First-principles data

Q: What does DFT (r2SCAN) give for TaPtCuZn [F-43m, #216]?
A: The minimum Pt–Zn interatomic distance is 2.67 angstrom, the minimum Ta–Cu interatomic distance is 2.67 angstrom and the minimum Ta–Pt interatomic distance is 2.67 angstrom.

Q: What does DFT (r2SCAN) give for Y5Ir2Au [I4/mcm, #140]?
A: The minimum Y–Ir interatomic distance is 2.84 angstrom and the minimum Y–Au interatomic distance is 3.22 angstrom.

Q: What does DFT (r2SCAN) give for NaTi2V3O12 [R-3c, #167]?
A: The minimum V–O interatomic distance is 1.70 angstrom, the minimum Ti–O interatomic distance is 1.93 angstrom and the minimum Na–O interatomic distance is 2.45 angstrom.

Task: estimate the r2SCAN+rVV10 result for RbKCo2Se4 [C2, #5].
Answer: minimum Co–Se interatomic distance 2.30 angstrom, minimum K–Se interatomic distance 3.41 angstrom and minimum Rb–Se interatomic distance 3.45 angstrom